DFT results

At the r2SCAN meta-GGA level, ThCu₂Ga₃ (space group P6/mmm) shows a formation energy of -0.40 eV per atom.